Crystal	Space group	Case	Functional	WF [eV]
Mo₂Pd₃	-	film with its surfaces parallel to the (001) planes, about 10 Å thick ({100} on the underlying cubic axes), with Ag for the outermost Pd	DFT (LDA)	4.57
TiTa₂Ru₄Al	-	film with its surfaces parallel to the (110) planes, about 9 Å thick, with Ag for the outermost Al	DFT (LDA)	4.73
SrPt₂ZnGe	I4̄m2	(100) slab, 10.8 Å film	DFT-PBEsol	3.89
PtPd₂Cu	Cmcm	(001) slab, 5.7 Å film	DFT-r2SCAN	5.23
ZrIrCu	Cmcm	(100) slab, 8.4 Å film	DFT-r2SCAN	4.37
ZrTaRu	-	film with its surfaces parallel to the (110) planes, about 11 Å thick, with Co for the outermost Ru	DFT-PBEsol	3.93
Hf₂ZrC₃	I4/mmm	(100) slab, 9.8 Å film	DFT-r2SCAN	3.31
HfZrCSi	-	film with its surfaces parallel to the (110) planes, about 12 Å thick (on the ordered crystal's own axes), with Ge for the outermost Si	MS-B86bl	4.45
MgAg₃Ga₃	R3̄m	(112̄0) slab, 8.3 Å film	HSEsol	4.16
Zr₃B₄	Immm	(010) slab, 8.8 Å film	HSEsol	4.17
Ca₄PtAu	-	film with its surfaces parallel to the (101) planes, about 12 Å thick ({111} on the underlying cubic axes)	HSEsol+SOC	2.77
Ru₂CoNi₃	P3m1	(112̄0) slab, 3.9 Å film	DFT-PBEsol	4.53
YScAg₄	Cmmm	(100) slab, 7.6 Å film	HISS	3.79
LaIn₆	P4/nbm	(101) slab, 7.8 Å film	DFT-PBEsol	4.02
CoCu	R-3m	(11-20) surface, 7.4 Å film	TASK	3.94
HgSnBi₂	Fm3̄m	(110) slab, 13.5 Å film	HISS+SOC	4.11